## Pb₄H₈N₂S₂ (C2/c)
M06-SX results
calculated band gap: 2.8 eV

## NiAg3O6 (Cmmm)
r2SCAN+rVV10 results
calculated band gap: 0.0 eV

## VHfSe₃Te (Pm), ↑↓↑↓ spin stacking of (001) planes
r2SCAN+D3(BJ) results
calculated band gap: 0.0 eV

## SrHOCl (P3m1)
TASK results
calculated band gap: 8.0 eV